First-principles data

Task: estimate the transition-state theory on rev-vdW-DF2//r2SCAN+rVV10 result for H2 adsorbed on amorphous TiO2 surface of 4.1 OH/nm² carrying the O-MoO2Cl* product of the MoO2Cl2 step O-H* + MoO2Cl2 → O-MoO2Cl* + HCl (1.46 nm² cell, gas at 10 Pa) (remark: not checked against measurements; one patch of a glass that a learned potential made; the precursor's own reaction is doubtful).
Answer: log10 of the equilibrium fractional coverage by the intact molecule at 250 °C, ignoring reactions -7.2

Q: What does transition-state theory on rev-vdW-DF2//r2SCAN+rVV10 give for HfCl4 adsorbed on a full inhibitor layer of (dimethylamino)trimethylsilane (bound by SiMe3(NMe2) + H* → SiC3H9* + C2H7N; 0.7 per nm²) on SiOCH model surface of methylated a-SiO2 (2.8 Si-CH3/nm², 1.4 OH/nm²) (1.45 nm² cell, gas at 10 Pa) (remark: not checked against measurements; one patch of a glass that a learned potential made; the slab may have a lower form; with estimated vibrations)?
A: The log10 of the equilibrium fractional coverage by the intact molecule at 250 °C, ignoring reactions is -9.5.

Task: estimate the transition-state theory on optB88-vdW//r2SCAN+rVV10 result for tricarbonyl(trimethylenemethane)ruthenium adsorbed on a full inhibitor layer of butanethiol (bound by BuSH + OH* → C4H9S* + H2O; 3.1 per nm²), less one molecule per cell, on amorphous Ta2O5 with 4.7 OH per nm² (1.27 nm² cell, gas at 10 Pa) (remark: not checked against measurements; one patch of a glass that a learned potential made; the slab has a lower form; with estimated vibrations).
Answer: log10 of the equilibrium fractional coverage by the intact molecule at 250 °C, ignoring reactions -2.4

Q: What does transition-state theory on optB88-vdW//r2SCAN+rVV10 give for thiophene adsorbed on a-Si3N4 with an areal density of 4.3 per nm² for NH2 and 4.3 per nm² for NH (1.16 nm² cell, gas at 10 Pa) (remark: not checked against measurements; one patch of a glass that a learned potential made; the slab has a lower form)?
A: The log10 of the equilibrium fractional coverage by the intact molecule at 250 °C, ignoring reactions is -6.4.

Q: What does transition-state theory on optB88-vdW//r2SCAN+rVV10 give for bis(tert-butylimido)bis(dimethylamido)molybdenum adsorbed on a full inhibitor layer of (dimethylamino)trimethylsilane (bound by SiMe3(NMe2) → SiC5H14N* + ½ H2; 2.0 per nm²), less one molecule per cell, on bare Mo(110) (1.54 nm² cell, gas at 10 Pa) (remark: not checked against measurements; with estimated vibrations)?
A: The log10 of the equilibrium fractional coverage by the intact molecule at 250 °C, ignoring reactions is 0.0.

Q: What does transition-state theory on optB88-vdW//r2SCAN+rVV10 give for tetrakis(dimethylamido)hafnium adsorbed on a full inhibitor layer of methoxytrimethylsilane (bound by SiMe3(OMe) → SiC4H11O* + ½ H2; 2.7 per nm²), less one molecule per cell, on bare W(110) (1.48 nm² cell, gas at 10 Pa) (remark: not checked against measurements; its electronic state is in doubt; with estimated vibrations)?
A: The log10 of the equilibrium fractional coverage by the intact molecule at 250 °C, ignoring reactions is -3.5.

Task: estimate the transition-state theory on optB88-vdW//r2SCAN+rVV10 result for HfCl4 adsorbed on a full inhibitor layer of 3-hexyne (bound by hexyne → C6H9* + ½ H2; 2.8 per nm²) on pristine TiN(100) (1.78 nm² cell, gas at 10 Pa) (remark: not checked against measurements; its electronic state is in doubt; with estimated vibrations).
Answer: log10 of the equilibrium fractional coverage by the intact molecule at 250 °C, ignoring reactions -8.2

Q: What does transition-state theory on r2SCAN+rVV10 give for tricarbonyl(2,3-dimethylbutadiene)ruthenium adsorbed on (2×2) oxygen-covered Ru(0001) surface (¼ ML in threefold hcp sites) (1.01 nm² cell, gas at 10 Pa) (remark: not checked against measurements)?
A: The log10 of the equilibrium fractional coverage by the intact molecule at 250 °C, ignoring reactions is 0.0.

Q: What does transition-state theory on optB88-vdW//r2SCAN+rVV10 give for MoO2Br2 adsorbed on a full inhibitor layer of bis(dimethylamino)dimethylsilane (bound by SiMe2(NMe2)2 + H* → SiC4H12N* + C2H7N; 1.8 per nm²) on amorphous Al2O3 with 7.2 OH/nm² (1.11 nm² cell, gas at 10 Pa) (remark: not checked against measurements; one patch of a glass that a learned potential made; the slab has a lower form; with estimated vibrations)?
A: The log10 of the equilibrium fractional coverage by the intact molecule at 400 °C, ignoring reactions is -4.6.

Q: What does transition-state theory on rev-vdW-DF2//r2SCAN+rVV10 give for (cyclopentadienyl)tris(dimethylamido)hafnium adsorbed on a full inhibitor layer of butyl(dimethylamino)dimethylsilane (bound by SiMe2(nBu)(NMe2) → SiC8H20N* + ½ H2; 1.3 per nm²) on bare copper(111) (1.48 nm² cell, gas at 10 Pa) (remark: not checked against measurements; with estimated vibrations)?
A: The log10 of the equilibrium fractional coverage by the intact molecule at 250 °C, ignoring reactions is -8.5.